Computed values

TiNbCo2Cu (Pmc21) was studied in HSEsol (remark: doubtful: the cell and its end members may not have kept one structure), where its energy of mixing from Ti2Co2Cu and Nb2Co2Cu in the P4/mbm structure equals 8.639 meV/atom.